SiCl$_4$ [I$\bar{4}$3m], P = 1 GPa | DD-r²SCANH (remark: doubtful: the result may owe much to the strain of another method's geometry) | median optical transition energy E$_{med}$: 14.74 eV
In$_3$PtLaMg [Pmma], (001) biaxial strain, ε = -3% | MACE-MPA-0 (machine-learned potential) | atomic volume: 23.1 Å³ per atom
Al$_4$Ag$_5$ [P$\bar{1}$], +1.5% [001] uniaxial strain | AM05 | computed energy gap: 0.00 eV
Ge$_7$C [P$\bar{4}$3m], (111) biaxial strain, ε = -1.6% | GFN1-xTB (tight binding) | atomic volume: 20.9 Å³ per atom